DFT results

Q: What does PBEsol (partly with r2SCAN force constants) + T-matrix and Boltzmann transport give for Fe substituting for C in 3C-SiC (F-43m) (q = +3, spin moment 3 μB, Fe relaxed off-site into an interstitial-vacancy-like configuration, defect density 1e20 cm⁻³, without phonon-carrier scattering) (remark: the same calculation in r2SCAN missed its lab check on dopants that give free carriers; leaves out scattering by the defect's spin or reorientation; may not be converged in the phonon mesh; from a small supercell, whose images affect the defect strongly)?
A: The lattice thermal conductivity κL at 300 K in the mass-only approximation for defect scattering is 258 W m⁻¹ K⁻¹.